First-principles data

PBE0 predicts that VCd₂AsO₇ (C2/m) (C2/m configuration, 100% heteroatomic pairs) (remark: doubtful: it includes the strain energy of another functional's geometry) has an energy difference ΔE with respect to the Cm ordered configuration of -1.578 meV per atom.
PET-MAD-S 1.6 (machine-learned potential) predicts that Sn₂Sb₂Te₅ (P1̄) (P1̄ configuration, 39% heteroatomic pairs) has an energy difference ΔE with respect to the Cm ordered configuration of 3.542 meV per atom.